Relaxed structures from a DFT study of these cases:
- MoCl5 adsorbed on GaN(0001), with OH on three in four of the top Ga atoms and H2O on the rest
- the reaction O-H* + MoCl5 → O-MoCl4* + HCl on GaN(0001), with OH on three in four of the top Ga atoms and H2O on the rest
- the reaction MoCl5 → MoCl5* (in which the surface's O-H bond parts) on GaN(0001), with OH on three in four of the top Ga atoms and H2O on the rest

They can include metastable forms and reference structures, such as a clean host or a free molecule. Learned potentials proposed many of the starting structures, and made any amorphous part.

A slab (Cl5Ga48H24MoN48O12, net moment 1 μB), relaxed in r2SCAN+rVV10 with the first 57 atoms held:
138
Lattice="11.0056 0 0 -5.5028 9.5311 0 0 0 30" pbc="T T F"
H 1.828 0.011 6
H -0.904 1.588 6.001
H 1.827 3.166 6.001
H 7.331 3.188 6
H 4.599 4.765 6.001
H 7.33 6.343 6
H 1.828 6.365 6.001
H -0.904 7.942 6.001
H 1.828 9.52 6.001
N 7.339 0.003 7.021
N 4.586 1.588 6.954
N 10.085 1.588 7.021
N 1.836 3.18 7.021
N 7.339 3.174 7.02
N -0.917 4.766 6.954
N 4.582 4.765 7.021
N -3.667 6.357 7.02
N 1.836 6.351 7.021
N -0.921 7.942 7.021
N 4.586 7.942 6.954
N -3.667 9.528 7.02
Ga 3.708 0.068 7.604
Ga 0.917 1.588 7.64
Ga 6.341 1.589 7.604
Ga 3.708 3.109 7.604
Ga -1.795 3.245 7.604
Ga 0.839 4.766 7.604
Ga 6.42 4.765 7.64
Ga -1.795 6.286 7.604
Ga 3.708 6.422 7.604
Ga 0.917 7.942 7.64
Ga 6.342 7.943 7.604
Ga 3.708 9.463 7.604
N 3.668 0 9.56
N 9.171 0 9.56
N 0.917 1.588 9.56
N 6.42 1.588 9.56
N -1.834 3.177 9.56
N 3.668 3.177 9.56
N 0.917 4.766 9.56
N 6.42 4.766 9.56
N -1.834 6.354 9.56
N 3.668 6.354 9.56
N -4.586 7.943 9.56
N 0.917 7.943 9.56
Ga 1.834 0 10.198
Ga 7.337 0 10.198
Ga -0.917 1.588 10.198
Ga 4.586 1.588 10.198
Ga 1.834 3.177 10.198
Ga 7.337 3.177 10.198
Ga -0.917 4.766 10.198
Ga 4.586 4.766 10.198
Ga -3.668 6.354 10.198
Ga 1.834 6.354 10.198
Ga -0.917 7.943 10.198
Ga 4.586 7.943 10.198
N 1.84 0.001 12.125
N 4.602 1.594 12.141
N 1.825 3.175 12.129
N -0.92 4.758 12.141
N 4.588 4.777 12.128
N 7.342 6.342 12.124
N 1.827 6.364 12.15
N -0.901 7.946 12.144
N 4.583 7.962 12.146
N 10.075 1.583 12.15
N 7.331 3.163 12.153
N 1.831 9.522 12.168
Ga 3.667 3.182 12.748
Ga 3.677 0.008 12.771
Ga 9.159 0.004 12.84
Ga 0.909 1.58 12.762
Ga 6.424 1.574 12.837
Ga 9.165 3.177 12.808
Ga 0.912 4.769 12.781
Ga 6.421 4.761 12.774
Ga -1.827 6.357 12.774
Ga 3.671 6.37 12.775
Ga -4.577 7.933 12.753
Ga 0.919 7.943 12.844
N 3.677 0.024 14.698
N 0.917 1.572 14.692
N 3.658 3.202 14.673
N 0.913 4.759 14.727
N 6.413 4.766 14.709
N -1.826 6.359 14.698
N 3.681 6.378 14.706
N -4.549 7.926 14.675
N 9.152 0.003 14.825
N 6.418 1.557 14.82
N 9.157 3.175 14.757
N 0.915 7.929 14.828
Ga 1.832 3.171 15.275
Ga 4.583 4.781 15.277
Ga -3.654 6.346 15.318
Ga -3.656 9.525 15.278
Ga -0.901 1.598 15.404
Ga 4.555 1.614 15.375
Ga 7.321 3.18 15.405
Ga -0.921 4.772 15.37
Ga 1.856 6.328 15.398
Ga 4.629 7.935 15.376
Ga -0.948 7.952 15.387
Ga 1.823 9.505 15.517
O 4.154 2.038 17.116
O 2.333 6.127 17.147
O 5.223 7.96 17.087
O -1.376 8.24 17.135
O -0.46 1.874 17.156
O 1.797 2.964 17.18
O 7.026 3.521 17.174
O 4.422 4.803 17.182
O -0.97 5.159 17.162
O -3.44 6.001 17.203
O -3.656 9.339 17.178
H 0.946 2.427 17.385
H 2.645 2.45 17.388
H 7.21 5.049 17.364
H 3.522 5.301 17.381
H -2.456 5.848 17.364
H -4.484 8.76 17.366
H -2.785 8.854 17.398
O 1.766 9.384 17.44
H 4.427 3.872 17.503
H 4.549 1.491 17.831
H -0.727 4.44 17.756
H -0.876 7.796 17.842
H 4.593 7.915 17.832
H 9.902 1.715 17.873
H 7.406 2.944 17.863
H 1.696 6.291 17.865
Mo 1.718 9.264 19.262
Cl 8.448 1.838 19.354
Cl 0.493 7.212 19.359
Cl 5.159 0.865 19.565
Cl 3.677 7.991 19.572
Cl 1.763 9.378 21.578

A slab (Cl5Ga48H24MoN48O12, net moment 1 μB), relaxed in r2SCAN+rVV10 with the first 57 atoms held:
138
Lattice="11.0056 0 0 -5.5028 9.5311 0 0 0 30" pbc="T T F"
H 1.828 0.011 6
H -0.904 1.588 6.001
H 1.827 3.166 6.001
H 7.331 3.188 6
H 4.599 4.765 6.001
H 7.33 6.343 6
H 1.828 6.365 6.001
H -0.904 7.942 6.001
H 1.828 9.52 6.001
N 7.339 0.003 7.021
N 4.586 1.588 6.954
N 10.085 1.588 7.021
N 1.836 3.18 7.021
N 7.339 3.174 7.02
N -0.917 4.766 6.954
N 4.582 4.765 7.021
N -3.667 6.357 7.02
N 1.836 6.351 7.021
N -0.921 7.942 7.021
N 4.586 7.942 6.954
N -3.667 9.528 7.02
Ga 3.708 0.068 7.604
Ga 0.917 1.588 7.64
Ga 6.341 1.589 7.604
Ga 3.708 3.109 7.604
Ga -1.795 3.245 7.604
Ga 0.839 4.766 7.604
Ga 6.42 4.765 7.64
Ga -1.795 6.286 7.604
Ga 3.708 6.422 7.604
Ga 0.917 7.942 7.64
Ga 6.342 7.943 7.604
Ga 3.708 9.463 7.604
N 3.668 0 9.56
N 9.171 0 9.56
N 0.917 1.588 9.56
N 6.42 1.588 9.56
N -1.834 3.177 9.56
N 3.668 3.177 9.56
N 0.917 4.766 9.56
N 6.42 4.766 9.56
N -1.834 6.354 9.56
N 3.668 6.354 9.56
N -4.586 7.943 9.56
N 0.917 7.943 9.56
Ga 1.834 0 10.198
Ga 7.337 0 10.198
Ga -0.917 1.588 10.198
Ga 4.586 1.588 10.198
Ga 1.834 3.177 10.198
Ga 7.337 3.177 10.198
Ga -0.917 4.766 10.198
Ga 4.586 4.766 10.198
Ga -3.668 6.354 10.198
Ga 1.834 6.354 10.198
Ga -0.917 7.943 10.198
Ga 4.586 7.943 10.198
N 7.334 0 12.14
N -0.914 1.604 12.135
N 4.592 1.585 12.149
N 1.839 3.167 12.138
N -0.914 4.768 12.139
N 7.338 6.338 12.138
N 1.83 6.356 12.141
N -0.917 7.945 12.137
N 4.585 7.949 12.136
N -3.674 9.526 12.13
N 7.33 3.182 12.156
N 4.587 4.767 12.151
Ga 9.174 0.017 12.773
Ga 0.918 1.577 12.79
Ga 6.426 1.584 12.804
Ga -1.834 3.189 12.797
Ga 3.671 3.172 12.787
Ga 0.918 4.755 12.776
Ga 6.415 4.769 12.822
Ga -1.832 6.355 12.789
Ga 3.668 6.364 12.777
Ga 0.912 7.947 12.79
Ga 6.425 7.93 12.773
Ga -1.846 9.528 12.785
N 9.183 0.037 14.703
N 0.925 1.573 14.723
N -1.835 3.206 14.743
N 3.675 3.164 14.742
N 0.938 4.745 14.718
N -1.829 6.358 14.722
N 3.664 6.385 14.728
N 0.909 7.942 14.733
N 6.423 7.911 14.698
N -1.856 9.526 14.722
N 6.431 1.574 14.77
N 6.401 4.769 14.788
Ga 4.581 1.571 15.324
Ga 1.844 3.154 15.335
Ga 1.83 6.357 15.303
Ga 4.6 7.975 15.283
Ga -0.908 1.616 15.372
Ga 7.342 3.179 15.394
Ga -0.9 4.785 15.389
Ga 4.561 4.777 15.402
Ga -3.651 6.352 15.409
Ga -0.929 7.939 15.366
Ga -3.69 9.51 15.398
Ga 1.865 9.509 15.399
O 3.984 4.705 17.122
O 4.477 1.208 17.183
O -0.632 1.738 17.186
O 1.646 2.834 17.201
O -0.547 5.012 17.179
O 1.752 6.188 17.214
O -3.321 6.548 17.207
O -0.823 8.228 17.195
O 4.651 8.207 17.187
O -3.994 9.304 17.197
O 2.259 9.267 17.171
H 4.499 0.198 17.382
H 0.723 2.418 17.41
H 0.873 5.734 17.444
H 3.796 8.677 17.437
H 5.476 8.775 17.386
H 2.525 5.622 17.498
H -3.616 8.444 17.462
Cl 7.382 3.208 17.58
H 9.619 2.098 17.672
H -1.337 5.191 17.704
H -1.446 7.666 17.676
H 1.548 8.884 17.698
H 7.092 6.102 17.829
H 4.542 5.039 17.852
H 4.71 1.757 17.974
H 2.018 3.339 17.96
O 4.893 2.442 19.451
Cl 5.348 5.701 19.653
Cl 2.366 4.388 19.827
Mo 4.534 3.633 20.573
Cl 6.37 3.755 21.944
Cl 3.392 2.64 22.289

A slab (Cl5Ga48H24MoN48O12, net moment 1 μB), relaxed in r2SCAN+rVV10 with the first 57 atoms held:
138
Lattice="11.0056 0 0 -5.5028 9.5311 0 0 0 30" pbc="T T F"
H 1.828 0.011 6
H -0.904 1.588 6.001
H 1.827 3.166 6.001
H 7.331 3.188 6
H 4.599 4.765 6.001
H 7.33 6.343 6
H 1.828 6.365 6.001
H -0.904 7.942 6.001
H 1.828 9.52 6.001
N 7.339 0.003 7.021
N 4.586 1.588 6.954
N 10.085 1.588 7.021
N 1.836 3.18 7.021
N 7.339 3.174 7.02
N -0.917 4.766 6.954
N 4.582 4.765 7.021
N -3.667 6.357 7.02
N 1.836 6.351 7.021
N -0.921 7.942 7.021
N 4.586 7.942 6.954
N -3.667 9.528 7.02
Ga 3.708 0.068 7.604
Ga 0.917 1.588 7.64
Ga 6.341 1.589 7.604
Ga 3.708 3.109 7.604
Ga -1.795 3.245 7.604
Ga 0.839 4.766 7.604
Ga 6.42 4.765 7.64
Ga -1.795 6.286 7.604
Ga 3.708 6.422 7.604
Ga 0.917 7.942 7.64
Ga 6.342 7.943 7.604
Ga 3.708 9.463 7.604
N 3.668 0 9.56
N 9.171 0 9.56
N 0.917 1.588 9.56
N 6.42 1.588 9.56
N -1.834 3.177 9.56
N 3.668 3.177 9.56
N 0.917 4.766 9.56
N 6.42 4.766 9.56
N -1.834 6.354 9.56
N 3.668 6.354 9.56
N -4.586 7.943 9.56
N 0.917 7.943 9.56
Ga 1.834 0 10.198
Ga 7.337 0 10.198
Ga -0.917 1.588 10.198
Ga 4.586 1.588 10.198
Ga 1.834 3.177 10.198
Ga 7.337 3.177 10.198
Ga -0.917 4.766 10.198
Ga 4.586 4.766 10.198
Ga -3.668 6.354 10.198
Ga 1.834 6.354 10.198
Ga -0.917 7.943 10.198
Ga 4.586 7.943 10.198
N -0.915 1.585 12.127
N 1.84 3.184 12.14
N 7.328 3.165 12.147
N -0.907 4.776 12.128
N 4.584 4.759 12.144
N 7.315 6.346 12.135
N 1.839 6.364 12.13
N -0.918 7.949 12.14
N 4.58 7.95 12.136
N -3.659 9.523 12.144
N 7.336 0.001 12.151
N 4.594 1.585 12.172
Ga -1.828 3.187 12.74
Ga 0.923 1.588 12.752
Ga 6.43 1.574 12.839
Ga 3.668 3.177 12.802
Ga 0.931 4.786 12.793
Ga 6.414 4.754 12.796
Ga -1.852 6.355 12.75
Ga 3.672 6.362 12.792
Ga 0.922 7.939 12.793
Ga 6.4 7.94 12.805
Ga -1.831 9.529 12.804
Ga 3.667 9.529 12.8
N 9.179 0.037 14.747
N 0.926 1.586 14.673
N -1.812 3.199 14.665
N 6.421 4.729 14.745
N 0.938 4.801 14.73
N -1.872 6.35 14.675
N 3.687 6.347 14.707
N 0.891 7.929 14.718
N 6.385 7.941 14.738
N 6.44 1.56 14.837
N 3.659 3.163 14.775
N -1.827 9.524 14.803
Ga -0.898 1.614 15.239
Ga 1.801 3.177 15.344
Ga -0.905 4.784 15.287
Ga 7.311 6.351 15.348
Ga -0.924 7.896 15.295
Ga -3.696 9.528 15.349
Ga 4.589 1.591 15.386
Ga 7.389 3.175 15.366
Ga 4.586 4.778 15.355
Ga 1.888 6.404 15.478
Ga 4.51 7.942 15.501
Ga 1.86 9.435 15.507
O 2.732 7.977 16.583
O 7.928 3.372 17.139
O -0.89 4.995 17.143
O 4.375 5.128 17.146
O -0.663 7.422 17.12
O 1.585 0.256 17.157
O -0.903 1.851 17.167
O 1.386 3.108 17.163
O 7.25 6.46 17.191
O 4.363 1.749 17.319
O 1.918 5.668 17.32
H -0.833 6.365 17.277
H -0.06 2.384 17.355
H 9.296 2.41 17.372
H 2.915 5.468 17.444
O 5.22 8.032 17.353
H 5.836 8.831 17.424
H -1.714 4.605 17.482
H 1.494 4.781 17.454
H 5.891 7.282 17.451
H 2.742 7.977 17.547
H 1.903 2.438 17.632
H 7.283 5.59 17.607
H 7.277 3.19 17.837
H 4.843 4.618 17.825
H -3.264 9.384 17.752
Cl 6.837 0.491 17.881
H -1.006 7.945 17.879
Mo 4.744 1.554 19.045
Cl -1.886 8.98 19.314
Cl 5.88 3.636 19.358
Cl 2.923 2.517 20.019
Cl 5.96 0.868 20.878

A slab (Cl5Ga48H24MoN48O12, net moment 1 μB), relaxed in r2SCAN+rVV10 with the first 57 atoms held:
138
Lattice="11.0056 0 0 -5.5028 9.5311 0 0 0 30" pbc="T T F"
H 1.828 0.011 6
H -0.904 1.588 6.001
H 1.827 3.166 6.001
H 7.331 3.188 6
H 4.599 4.765 6.001
H 7.33 6.343 6
H 1.828 6.365 6.001
H -0.904 7.942 6.001
H 1.828 9.52 6.001
N 7.339 0.003 7.021
N 4.586 1.588 6.954
N 10.085 1.588 7.021
N 1.836 3.18 7.021
N 7.339 3.174 7.02
N -0.917 4.766 6.954
N 4.582 4.765 7.021
N -3.667 6.357 7.02
N 1.836 6.351 7.021
N -0.921 7.942 7.021
N 4.586 7.942 6.954
N -3.667 9.528 7.02
Ga 3.708 0.068 7.604
Ga 0.917 1.588 7.64
Ga 6.341 1.589 7.604
Ga 3.708 3.109 7.604
Ga -1.795 3.245 7.604
Ga 0.839 4.766 7.604
Ga 6.42 4.765 7.64
Ga -1.795 6.286 7.604
Ga 3.708 6.422 7.604
Ga 0.917 7.942 7.64
Ga 6.342 7.943 7.604
Ga 3.708 9.463 7.604
N 3.668 0 9.56
N 9.171 0 9.56
N 0.917 1.588 9.56
N 6.42 1.588 9.56
N -1.834 3.177 9.56
N 3.668 3.177 9.56
N 0.917 4.766 9.56
N 6.42 4.766 9.56
N -1.834 6.354 9.56
N 3.668 6.354 9.56
N -4.586 7.943 9.56
N 0.917 7.943 9.56
Ga 1.834 0 10.198
Ga 7.337 0 10.198
Ga -0.917 1.588 10.198
Ga 4.586 1.588 10.198
Ga 1.834 3.177 10.198
Ga 7.337 3.177 10.198
Ga -0.917 4.766 10.198
Ga 4.586 4.766 10.198
Ga -3.668 6.354 10.198
Ga 1.834 6.354 10.198
Ga -0.917 7.943 10.198
Ga 4.586 7.943 10.198
N 4.608 1.596 12.144
N 10.078 1.58 12.144
N 1.836 3.173 12.124
N 7.327 3.161 12.148
N -0.922 4.763 12.133
N 4.582 4.783 12.132
N 7.34 6.342 12.13
N -0.906 7.942 12.144
N -3.667 9.528 12.122
N 1.831 6.367 12.152
N 4.578 7.955 12.153
N 1.835 9.53 12.171
Ga 3.676 0.012 12.759
Ga 9.166 0.002 12.841
Ga 0.913 1.584 12.753
Ga 3.677 3.186 12.766
Ga 9.164 3.178 12.787
Ga 0.913 4.762 12.759
Ga 6.413 4.754 12.78
Ga -1.832 6.352 12.781
Ga 3.669 6.365 12.806
Ga 6.422 7.934 12.758
Ga 0.916 7.951 12.829
Ga 6.427 1.578 12.85
N 3.67 0.023 14.677
N 0.923 1.58 14.676
N 3.673 3.194 14.688
N 9.16 3.178 14.717
N 0.912 4.749 14.69
N 6.408 4.753 14.699
N -1.833 6.346 14.726
N -4.563 7.929 14.688
N 9.17 0.005 14.83
N 3.665 6.38 14.764
N 0.908 7.94 14.804
N 6.429 1.56 14.857
Ga 1.844 0.004 15.262
Ga 1.847 3.174 15.268
Ga 1.832 6.32 15.33
Ga 7.336 6.334 15.298
Ga -0.895 1.618 15.38
Ga 4.551 1.601 15.389
Ga 7.338 3.192 15.408
Ga -0.925 4.748 15.362
Ga 4.582 4.763 15.398
Ga 4.63 7.939 15.409
Ga -0.956 7.958 15.371
Ga 1.841 9.495 15.513
O 4.155 1.926 17.146
O -0.481 2.029 17.108
O -1.399 8.315 17.098
O 1.844 2.989 17.17
O 7.531 3.59 17.189
O 4.533 4.934 17.195
O -0.721 4.991 17.178
O 1.487 6.07 17.158
O 7.228 6.109 17.212
O 5.187 7.959 17.158
O -3.637 9.398 17.171
H 0.981 2.48 17.37
H 2.682 2.469 17.4
H 7.311 5.09 17.383
H 0.59 5.56 17.372
H -4.439 8.855 17.429
H -2.741 8.899 17.355
O 1.938 9.246 17.428
H 6.324 6.383 17.483
H 4.542 4.069 17.626
H -0.931 4.178 17.659
H 4.646 1.447 17.834
H 10.075 1.559 17.843
H -0.945 7.88 17.844
H 7.165 2.987 17.862
H 2.085 6.241 17.925
H 4.539 7.81 17.87
Cl 6.219 1.653 19.336
Cl 3.237 7.087 19.348
Mo 1.963 9.127 19.252
Cl 9.531 0.743 19.521
Cl 0.067 7.742 19.561
Cl 1.943 9.232 21.564

A slab (Cl5Ga48H24MoN48O12, net moment 1 μB), relaxed in r2SCAN+rVV10 with the first 57 atoms held:
138
Lattice="11.0056 0 0 -5.5028 9.5311 0 0 0 30" pbc="T T F"
H 1.828 0.011 6
H -0.904 1.588 6.001
H 1.827 3.166 6.001
H 7.331 3.188 6
H 4.599 4.765 6.001
H 7.33 6.343 6
H 1.828 6.365 6.001
H -0.904 7.942 6.001
H 1.828 9.52 6.001
N 7.339 0.003 7.021
N 4.586 1.588 6.954
N 10.085 1.588 7.021
N 1.836 3.18 7.021
N 7.339 3.174 7.02
N -0.917 4.766 6.954
N 4.582 4.765 7.021
N -3.667 6.357 7.02
N 1.836 6.351 7.021
N -0.921 7.942 7.021
N 4.586 7.942 6.954
N -3.667 9.528 7.02
Ga 3.708 0.068 7.604
Ga 0.917 1.588 7.64
Ga 6.341 1.589 7.604
Ga 3.708 3.109 7.604
Ga -1.795 3.245 7.604
Ga 0.839 4.766 7.604
Ga 6.42 4.765 7.64
Ga -1.795 6.286 7.604
Ga 3.708 6.422 7.604
Ga 0.917 7.942 7.64
Ga 6.342 7.943 7.604
Ga 3.708 9.463 7.604
N 3.668 0 9.56
N 9.171 0 9.56
N 0.917 1.588 9.56
N 6.42 1.588 9.56
N -1.834 3.177 9.56
N 3.668 3.177 9.56
N 0.917 4.766 9.56
N 6.42 4.766 9.56
N -1.834 6.354 9.56
N 3.668 6.354 9.56
N -4.586 7.943 9.56
N 0.917 7.943 9.56
Ga 1.834 0 10.198
Ga 7.337 0 10.198
Ga -0.917 1.588 10.198
Ga 4.586 1.588 10.198
Ga 1.834 3.177 10.198
Ga 7.337 3.177 10.198
Ga -0.917 4.766 10.198
Ga 4.586 4.766 10.198
Ga -3.668 6.354 10.198
Ga 1.834 6.354 10.198
Ga -0.917 7.943 10.198
Ga 4.586 7.943 10.198
N -0.917 1.602 12.132
N 1.838 3.169 12.139
N -0.914 4.772 12.139
N 4.585 4.77 12.149
N 7.338 6.339 12.135
N 1.833 6.356 12.15
N -0.909 7.944 12.138
N 4.583 7.946 12.137
N -3.673 9.524 12.126
N 1.83 9.526 12.143
N 4.59 1.592 12.151
N 7.331 3.178 12.153
Ga 9.174 0.013 12.774
Ga 0.916 1.575 12.776
Ga 6.427 1.581 12.801
Ga -1.833 3.192 12.79
Ga 3.67 3.182 12.789
Ga 0.916 4.756 12.78
Ga 6.415 4.768 12.814
Ga -1.834 6.36 12.791
Ga 3.67 6.362 12.792
Ga 0.916 7.944 12.809
Ga 6.423 7.929 12.772
Ga -1.843 9.526 12.774
N 9.183 0.031 14.701
N 0.918 1.565 14.702
N -1.832 3.211 14.734
N 0.933 4.74 14.726
N -1.833 6.37 14.722
N 6.423 7.915 14.696
N -1.851 9.527 14.704
N 6.427 1.571 14.769
N 3.67 3.181 14.755
N 6.4 4.764 14.765
N 3.673 6.379 14.751
N 0.922 7.936 14.768
Ga 4.577 1.574 15.296
Ga 1.829 3.142 15.322
Ga 1.836 6.342 15.325
Ga 4.608 7.976 15.303
Ga -0.915 1.615 15.354
Ga 7.344 3.184 15.372
Ga -0.909 4.799 15.392
Ga 4.577 4.782 15.422
Ga -3.659 6.35 15.409
Ga -0.929 7.945 15.378
Ga -3.683 9.504 15.368
Ga 1.868 9.521 15.428
O 4.279 1.359 17.164
O -0.603 1.844 17.165
O 1.613 2.908 17.229
O 4.202 4.979 17.204
O -0.552 5.116 17.165
O 1.883 6.099 17.231
O -3.425 6.483 17.203
O 4.685 8.271 17.196
O -1.01 8.431 17.152
O -3.94 9.438 17.187
O 2.377 9.378 17.17
H 0.619 2.484 17.345
H 4.394 0.334 17.373
H 3.834 8.777 17.43
H 5.517 8.81 17.394
H 1.047 5.614 17.492
H 2.736 5.593 17.458
H -3.424 8.697 17.549
H 2.215 2.228 17.58
Cl 7.39 3.19 17.55
H 9.647 2.178 17.668
H -1.347 5.364 17.659
H 6.91 6.039 17.734
H 7.269 0.014 17.913
H 4.627 1.926 17.907
H 4.527 4.346 17.865
H -0.574 7.937 17.854
O 4.718 2.94 19.165
Cl 5.963 0.151 19.676
Mo 5.319 2.311 20.634
Cl 7.571 2.618 20.974
Cl 3.759 1.12 21.798
Cl 4.933 4.111 22.008

A slab (Cl5Ga48H24MoN48O12, net moment 1 μB), relaxed in r2SCAN+rVV10 with the first 57 atoms held:
138
Lattice="11.0056 0 0 -5.5028 9.5311 0 0 0 30" pbc="T T F"
H 1.828 0.011 6
H -0.904 1.588 6.001
H 1.827 3.166 6.001
H 7.331 3.188 6
H 4.599 4.765 6.001
H 7.33 6.343 6
H 1.828 6.365 6.001
H -0.904 7.942 6.001
H 1.828 9.52 6.001
N 7.339 0.003 7.021
N 4.586 1.588 6.954
N 10.085 1.588 7.021
N 1.836 3.18 7.021
N 7.339 3.174 7.02
N -0.917 4.766 6.954
N 4.582 4.765 7.021
N -3.667 6.357 7.02
N 1.836 6.351 7.021
N -0.921 7.942 7.021
N 4.586 7.942 6.954
N -3.667 9.528 7.02
Ga 3.708 0.068 7.604
Ga 0.917 1.588 7.64
Ga 6.341 1.589 7.604
Ga 3.708 3.109 7.604
Ga -1.795 3.245 7.604
Ga 0.839 4.766 7.604
Ga 6.42 4.765 7.64
Ga -1.795 6.286 7.604
Ga 3.708 6.422 7.604
Ga 0.917 7.942 7.64
Ga 6.342 7.943 7.604
Ga 3.708 9.463 7.604
N 3.668 0 9.56
N 9.171 0 9.56
N 0.917 1.588 9.56
N 6.42 1.588 9.56
N -1.834 3.177 9.56
N 3.668 3.177 9.56
N 0.917 4.766 9.56
N 6.42 4.766 9.56
N -1.834 6.354 9.56
N 3.668 6.354 9.56
N -4.586 7.943 9.56
N 0.917 7.943 9.56
Ga 1.834 0 10.198
Ga 7.337 0 10.198
Ga -0.917 1.588 10.198
Ga 4.586 1.588 10.198
Ga 1.834 3.177 10.198
Ga 7.337 3.177 10.198
Ga -0.917 4.766 10.198
Ga 4.586 4.766 10.198
Ga -3.668 6.354 10.198
Ga 1.834 6.354 10.198
Ga -0.917 7.943 10.198
Ga 4.586 7.943 10.198
N -0.912 1.6 12.125
N 1.835 3.175 12.133
N 7.331 3.161 12.142
N -0.924 4.777 12.14
N 4.591 4.767 12.136
N 7.345 6.339 12.133
N 1.826 6.363 12.144
N 4.584 7.954 12.124
N -3.654 9.527 12.138
N 4.583 1.584 12.165
N -0.91 7.946 12.156
N 1.819 9.525 12.157
Ga 9.17 0.018 12.762
Ga 0.919 1.58 12.771
Ga 6.415 1.584 12.831
Ga -1.835 3.185 12.783
Ga 3.667 3.181 12.781
Ga 0.911 4.763 12.773
Ga 6.429 4.753 12.785
Ga -1.833 6.365 12.809
Ga 3.669 6.365 12.756
Ga 0.911 7.938 12.839
Ga 6.423 7.932 12.751
Ga -1.828 9.522 12.828
N 9.185 0.033 14.684
N 0.93 1.577 14.694
N -1.835 3.19 14.711
N 3.658 3.209 14.734
N 6.428 4.739 14.721
N 0.909 4.754 14.707
N 3.684 6.381 14.688
N 6.418 7.915 14.668
N 6.407 1.577 14.807
N -1.838 6.375 14.763
N 0.913 7.923 14.818
N -1.83 9.516 14.804
Ga 1.817 3.174 15.307
Ga 4.601 4.789 15.293
Ga 4.597 7.971 15.26
Ga -0.903 1.612 15.36
Ga 4.559 1.612 15.415
Ga 7.362 3.172 15.416
Ga -0.92 4.76 15.361
Ga 1.864 6.315 15.373
Ga 7.324 6.345 15.357
Ga -3.7 9.511 15.352
Ga 1.872 9.525 15.399
Ga -0.922 7.94 15.483
O 2.309 5.879 17.096
O -4.099 9.355 17.133
O -0.633 1.837 17.157
O 4.172 1.917 17.175
O 1.787 2.894 17.217
O 7.708 3.294 17.209
O -0.703 5.075 17.162
O 4.727 5.072 17.195
O 6.981 6.442 17.172
O 4.571 8.188 17.169
O 2.372 9.402 17.151
H 0.946 2.391 17.443
H 2.634 2.387 17.442
H 3.831 5.483 17.43
H 5.507 5.684 17.38
H -0.917 6.695 17.428
O -0.951 7.702 17.414
H 3.704 8.707 17.366
H 5.381 8.765 17.357
H -3.71 8.531 17.466
H 9.549 2.116 17.583
H 1.58 5.483 17.59
H -1.282 4.54 17.718
H -3.404 5.948 17.725
H 6.955 3.12 17.784
H 4.633 1.417 17.869
H 1.728 9.513 17.869
Cl 5.905 0.584 19.372
Cl 1.175 7.026 19.548
Mo -0.852 8.038 19.609
Cl -2.656 9.399 19.56
Cl -2.116 6.105 19.798
Cl -0.716 8.187 21.874
